Computed values

- h-BN in P63/mmc, interstitial H next to interstitial H, at the measured lattice, charge 0, atom: B with 3 N at 1.45 Å, 2.3 Å from the defect: PBEsol ΔSCF on r2SCAN geometries (remark: such values missed their lab check, which had only other elements) B 1s XPS chemical shift relative to the defect-free host 0.03 eV